DFT results

compound	space group	case	theory	remark	maximum zone-center phonon frequency (no LO-TO splitting) [cm⁻¹]
Si4GeSn3	Cm	-	SevenNet-0 (machine-learned potential)	doubtful: it relaxed to a cell whose proportions differ from the given one's by over 8%; without LO-TO splitting	435
LiAg	Pm-3m	in the AgMg lattice	PET-OMat-S (machine-learned potential)	without LO-TO splitting	245
fluorite-type ScH2	Fm-3m	-	PBEsol	without LO-TO splitting	1207
SnHfSi₂O₈	I-4m2	-	PBE	without LO-TO splitting	969
GeSiO4	Cmmm	-	PBE	without LO-TO splitting	846
Al₅P₃As₂	I-4m2	-	PBEsol	without LO-TO splitting	451
NaEuCd2	P4/mmm	-	SevenNet-l3i5 (machine-learned potential)	without LO-TO splitting	115
Mg₄CdS₅	P3m1	-	PET-OMat-S (machine-learned potential)	without LO-TO splitting	386